Calculated properties

Q: What does transition-state theory on PBEsol with r2SCAN+rVV10's prefactor give for a N monomer on bare GaN(10-10) (remark: the same calculation in r2SCAN+rVV10 missed its lab check on barriers; the adatom is metastable, as it's lower once it enters or rearranges the surface)?
A: The hopping rate per path in the easiest direction at 25 °C is 2.5e-25 s⁻¹, the hopping rate per path in the easiest direction at 100 °C is 1.1e-17 s⁻¹, the hopping rate per path in the easiest direction at 250 °C is 5.5e-09 s⁻¹ and the hopping rate per path in the easiest direction at 400 °C is 0.00038 s⁻¹.

Task: estimate the HSE06 on r2SCAN geometries result for an O atom (bonded to 4 In; 2.25 Å from the defect) at an O vacancy (charge +2; the missing O was bonded to 2 In and 1 Ga; nearest metals In at 2.1 Å, In at 2.4 Å, Ga at 2.6 Å, Ga at 3.6 Å and In at 3.7 Å) in indium gallium oxide (amorphous, 1 In per 1 Ga) (remark: such values missed their lab check; a learned potential made the glass; includes a lasting rearrangement of the glass).
Answer: C_Q (e²qQ/h) of ¹⁷O 2.16 MHz

Q: What does optB88-vdW//rev-vdW-DF2 give for Si2H6* on Si-terminated CoSi2(111) precovered by CO* at 3.6 nm⁻² (surface cell area 1.12 nm²) (remark: the same calculation in rev-vdW-DF2 missed its lab check on clean surfaces)?
A: The energy of adsorption (negative = exothermic) is -0.51 eV and the adsorption energy difference from the bare surface (positive if weaker) is -0.08 eV.

Q: What does HSE06 on r2SCAN geometries give for an O atom (bonded to 1 In and 2 Ga at 1.81 to 2.06 Å) in amorphous InGaZnO4 generated with a cooling rate of 3 K/ps (no defects, quench #2) (remark: such values missed their lab check; a learned potential made the glass)?
A: The C_Q (e²qQ/h) of ¹⁷O is 5.07 MHz.

Task: estimate the PBEsol on r2SCAN geometries result for an added Mo atom in a-Si:H (H content 10 at.%) (charge q = +1, EF − E_VBM = Eg/2, mean of the per-cell minimum-energy sites) (remark: not checked against measurements; a learned potential made the glass; the glass settled further in some cells; this method may prefer other sites).
Answer: solution energy with bulk molybdenum as the reference state 0.39 eV and solution energy relative to a free Mo atom -6.72 eV

Task: estimate the a collision-limit estimate on ωB97M(2)//PBE0-D3(BJ) result for the gas-phase reaction As(CF3)Cl2 → AsCl2 + CF3 (remark: not checked against measurements).
Answer: log10 of an upper bound on the high-pressure rate constant in s⁻¹ at 200 °C -7.4, log10 of an upper bound on the high-pressure rate constant in s⁻¹ at 300 °C -2.8 and log10 of an upper bound on the high-pressure rate constant in s⁻¹ at 400 °C 0.4

Task: estimate the harmonic transition-state theory on RPBE//rev-vdW-DF2 result for HN(CH3)2* → N(CH3)2* + H* on Cu(111).
Answer: log10 of the forward rate constant in s⁻¹ at 200 °C -1.8, log10 of the forward rate constant in s⁻¹ at 300 °C 0.9, log10 of the forward rate constant in s⁻¹ at 400 °C 2.8, log10 of the backward rate constant in site⁻¹ s⁻¹ at 300 °C and unit coverages 8.2 and log10 γ at 300 °C, γ = reaction probability per gas-surface collision -16.0

Task: estimate the DD-PBE0 result for interstitial H in amorphous In-Ga-Zn oxide (In:Ga:Zn = 2:1:1) (171-atom sample no. 1) (remark: a learned potential made the glass; not checked against measurements).
Answer: (+1/-1) transition level below the conduction band minimum (most stable site for each charge state, hydride only for charge -1) -0.55 eV and E_CBM − ε(+1/-1), each charge state in its own ground-state site -0.22 eV

Q: What does ωB97M-V//ωB97X-D3(BJ) give for gaseous OsI2 (name: osmium diiodide) (remark: not checked against measurements)?
A: The adiabatic ionisation potential (AIP) is 8.90 eV and the EA (adiabatic) is 2.88 eV.

Q: What does HSE06 give for a vanadium interstitial in Si (charge +1, spin 2, about D2d symmetry, nucleus: Si with 4 Si at 2.33 to 2.41 Å and 1 V at 2.48 Å, 2.48 Å from the atom with the most spin, mean of 4 alike) (remark: the ground state is unsure; the isotropic part lacks core polarization)?
A: The Fermi-contact hyperfine coupling a for silicon-29 is 10.8 MHz and the ²⁹Si anisotropic hyperfine parameter b (with A∥ = a + 2b) is -1.65 MHz.

Q: What does PBE0-D3(BJ) give for the gas-phase reaction GaH2(NEtMe) → GaH(NEtMe) + H?
A: The r(Ga-H), leaving ligand, reactant geometry is 1.547 Å, the total Wiberg-Mayer bond order to the dissociating ligand is 0.94, the inverse compliance constant of the breaking bond is 232 N/m, the net Bader charge on the leaving group in the reactant is -0.39 e and the ΔE_elec for dissociation into unrelaxed fragments is 346 kJ/mol.

Task: estimate the PBE0-D3(BJ)//ωB97X-D3(BJ) result for the gas-phase dissociative ionization e⁻ + InClBr2 → InClBr + Br⁺ + 2 e⁻ (remark: not checked against measurements).
Answer: thermochemical threshold Eth(0 K) 14.87 eV

Task: estimate the rev-vdW-DF2//r2SCAN+rVV10 result for the etch step *OH + *OH → *O + H2O(g) (H2O forming from OH and a neighbouring OH; once the site has reacted with 2 HCl) on clean a-HfO2 (1.19 nm² surface cell) (remark: not checked against measurements; one patch of a glass that a learned potential made; the initial surface may have a lower form).
Answer: reaction energy to the separated products 1.93 eV and reaction energy with the products still adsorbed 0.77 eV

Q: What does r2SCAN give for SnO2 (P42/mnm) at a substitutional Mo doping level of 5.7×10²⁰/cm³ (2.08% of Sn positions) (periodically repeated neutral dopants, lattice constants fixed at the undoped r2SCAN values, no SOC) (remark: not checked against measurements; dopant states pin the Fermi level, so the carrier count is an estimate)?
A: The computed mean energy of the majority-spin Mo d level in the gap (above the valence band edge) is 1.27 eV, the computed bottom of the majority-spin Mo d level in the gap (above the valence band edge) is 1.26 eV, the computed top of the majority-spin Mo d level in the gap (above the valence band edge) is 1.27 eV, the filling of the majority-spin Mo d level in the gap is 100 % and the share on Mo of the majority-spin Mo d level in the gap is 76 %.

Task: estimate the rev-vdW-DF2 result for a cluster of 4 Ta atoms on graphene (prior to any reaction with the substrate) (remark: the same calculation in r2SCAN+rVV10 missed its lab check).
Answer: energy of the heaped or upright form less the flat-lying form -1.04 eV

Q: What does r2SCAN-D4//ωB97X-D3(BJ) give for gaseous RuH(CO)2⁻ (singlet, anion of: dicarbonylhydridoruthenium)?
A: The relative electronic energy of the triplet (singlet = 0) is 0.39 eV.

Task: estimate the transition-state theory on optB88-vdW//r2SCAN+rVV10 result for the reaction O-H* + MoCl5 → O-MoCl4* + HCl at a full inhibitor layer of acetic acid (bound by AcOH + OH* → C2H3O2* + H2O; 5.4 per nm²) on amorphous Al2O3 with 7.2×10¹⁴ OH/cm² (1.11 nm² supercell, gas pressure 10 Pa) (remark: not checked against measurements; a higher saddle may lie on the way; a surface atom is drawn up, over an unknown barrier; an unconfirmed saddle; one patch of a glass that a learned potential made; other bonds change too; the reference layer relaxed to a lower form; the slab has a lower form; with estimated vibrations).
Answer: Arrhenius activation energy Ea with the adsorbed state as initial state, T = 400 °C 2.74 eV, log10 of the rate constant from the adsorbed state in s⁻¹ at 400 °C -7.3 and log10 of the reactive uptake coefficient at 400 °C -18.2

Q: What does scalar-relativistic ωB97M-V give for a free pair of neutral argon and rhenium atoms (zero of energy at infinitely separated atoms, lowest electronic state obtained) (remark: not checked against measurements; lacks spin-orbit coupling, which matters here)?
A: The E_int at R = 2.8 Å is 0.408 eV, the E_int at R = 3 Å is 0.227 eV, the E_int at R = 3.25 Å is 0.096 eV and the E_int at R = 3.5 Å is 0.030 eV.

Q: What does HSE06 + a hydrogenic model with r2SCAN's band mass give for an Au interstitial in InAs (remark: a lower state may be missing; spin-orbit coupling matters here, and is left out; less sure for a partly filled d or f shell; this method missed its lab check)?
A: The trap level Et − Ev (+1/0) is 0.43 eV and the trap depth Ec − Et (+1/0) is 0.00 eV.

Q: What does RPBE//rev-vdW-DF2 give for MoOBr2 adsorbed on C-precovered Mo(110) with 8.9 C atoms per nm² (surface cell area 1.12 nm²) (remark: the same calculation in rev-vdW-DF2 missed its lab check on clean surfaces; the surface itself rearranges; the layer rearranges into a higher form than its reference, and a lower one may exist; an adsorbed state may be short-lived; the layer has a lower arrangement that the search missed; may include a further rebuilding of the surface)?
A: The energy of adsorption (negative = exothermic) is -4.35 eV.

Q: What does rev-vdW-DF2 give for CH2NH on Ni-terminated δ-Ni2Si(100), axes b < a < c?
A: The ΔE_ZPE upon adsorption is 0.08 eV, the net adsorbate charge (Bader partitioning of the electron density) is -0.55 e, the ΔWF on adsorption, 1.05 nm² per adsorbate is -0.54 eV and the highest unscaled harmonic adsorbate frequency ω_max is 3351 cm^-1.

Q: What does ωB97M-V//ωB97X-D3(BJ) give for gaseous SiH2(vinyl) (name: dihydrido(vinyl)silicon)?
A: The Si 3p character of the vertically ionized orbital is 69 %, the C 2p character of the vertically ionized orbital is 16 %, the Si 3s character of the vertically ionized orbital is 8 %, the H 1s character of the vertically ionized orbital is 5 % and the hole-orbital RMS radius (vertical ionisation) is 1.8 Å.

Q: What does r2SCAN+rVV10 give for the reaction HfCl4 → HfCl3* + Cl* on hydroxylated hexagonal La2O3(0001), with 10.0 OH per nm² (1.20 nm² cell) (remark: other bonds change too; the slab has a lower form; the surface has many forms, and lower ones may exist)?
A: The Hf–O separation at the saddle point for the bond that forms is 2.08 Å, the Cl–La separation at the saddle point for the bond that forms is 4.55 Å, the Hf–Cl separation at the saddle point for the bond that breaks is 3.61 Å, the lower bound on the magnitude of the imaginary vibrational frequency at the transition state is 27 cm^-1 and the zero-point energy of the transition state less that of the separated reactants is 0.06 eV.

Task: estimate the ωB97M-V without VV10//ωB97X-D3(BJ) result for gaseous ZnMe2(py) (name: dimethyl(pyridine)zinc) (remark: not checked against measurements).
Answer: isotropic static electronic polarizability 17.5 Å3

Task: estimate the HSE06 ΔSCF on r2SCAN geometries result for a Zn atom (with a share of the trapped electrons; neighbours O at 1.93, 2.01 and 2.13 Å; nearest metal Zn at 2.66 Å; 1.6 Å from the defect) at an O vacancy (charge 0; the missing O was bonded to 1 In and 3 Zn; nearest metals Zn at 1.6 Å, Zn at 1.7 Å, In at 2.2 Å, Zn at 2.6 Å and Zn at 3.1 Å) in indium zinc oxide (amorphous, 1 In per 5 Zn) (remark: not checked against measurements; a learned potential made the glass).
Answer: Zn 2p chemical shift in binding energy, referenced to the average of all Zn sites in the defect-free film 0.00 eV

Task: estimate the B3LYP-D4/C-PCM result for the first intermediate in the aqueous cleavage of the Ge-Si bond of Ge(OSiH3)2(SiH3)-SiH3 (a cluster model of SiGe under its native oxide) by F⁻ (3 further explicit waters, etchant at 1 mol/L, associative path; at this point: adduct).
Answer: Ge–Si distance to the leaving group 2.392 Å, Ge-F bond length (entering group) 2.356 Å and angle between the newly formed bond and the leaving-group bond 79 deg

Q: What does scalar-relativistic MP2 give for an isolated pair of neutral N atoms (lowest electronic state found, spin-unrestricted) (remark: unlike r2SCAN's)?
A: The net unpaired electron count at an internuclear distance of 0.05 Å is 0.00 and the net unpaired electron count at an internuclear distance of 0.25 Å is 0.00.

Task: estimate the HSE06 on r2SCAN geometries result for an O atom (bonded to 3 Ga and 1 Zn; 2.92 Å from the defect) at an O vacancy (charge 0; the missing O was bonded to 1 In and 2 Ga; nearest metals Ga at 1.3 Å, Ga at 1.7 Å, In at 2.5 Å, Ga at 3.1 Å and Ga at 3.4 Å) in amorphous In-Ga-Zn oxide (In:Ga:Zn = 1:4:1) (remark: such values missed their lab check; a learned potential made the glass).
Answer: C_Q (e²qQ/h) of ¹⁷O 2.64 MHz

Q: What does r2SCAN give for an O atom (bonded to 1 In and 2 Ga; 3.24 Å from the defect) at interstitial H (charge +1; as a hydroxyl; nearest metals Zn at 2.4 Å, In at 2.5 Å, Zn at 2.6 Å, In at 2.7 Å and Ga at 3.0 Å) in amorphous In-Ga-Zn oxide (In:Ga:Zn = 4:2:3) (remark: not checked against measurements; a learned potential made the glass; without the cell's charged background, about 0.2 eV higher per unit of positive charge; with the core hole its sign may differ)?
A: The O 1s BE shift (initial state only) vs. mean O BE of the defect-free film is -0.34 eV and the O 1s BE shift (initial state only, same atom, defective minus pristine) is 0.07 eV.

Task: estimate the HSE06 (relaxed in HSE06) result for the Cl_O defect in a-In-Ga-Zn-O with a cation ratio of In:Ga:Zn = 1:3:6 (EF at the CBM, chemical potentials referenced to ½Cl2 and ½O2) (remark: a learned potential made the glass; not checked against measurements; some of its traps are shallow in r2SCAN, and may ionise in a larger cell).
Answer: std. dev. of formation energy over sites, q = -1 1 eV

Task: estimate the r2SCAN + Boltzmann transport with a constant mean free path result for LaPd2Al2 (P4/nmm) (r2SCAN-relaxed structure) (remark: not checked against measurements).
Answer: orbital contribution to the transverse MR ratio (3-axis avg., B·λ = 100 T·nm) 2.9 %, orbital contribution to the transverse MR ratio (3-axis avg., B·λ = 1000 T·nm) 71 %, longitudinal orbital MR ratio [ρ(B) − ρ(0)]/ρ(0) at Bℓ = 100 T nm, three-axis mean 1.5 % and longitudinal orbital MR ratio [ρ(B) − ρ(0)]/ρ(0) at Bℓ = 1000 T nm, three-axis mean 23 %

Q: What does ωB97M-V//ωB97X-D3(BJ) give for the gas-phase ion-pair formation e⁻ + ReS2 → ReS⁺ + S⁻ + e⁻ (remark: not checked against measurements)?
A: The thermochemical threshold Eth(0 K) is 10.84 eV.